Rb2CrF5 in P4/mmm (under biaxial strain of +1.5% in the (001) plane) was studied in HSE06 hybrid DFT, where its calculated Eg equals 5.17 eV.